First-principles data

Task: estimate the r2SCAN result for CeSr2O4 (space group Pbam).
Answer: net moment 0.00 μB per atom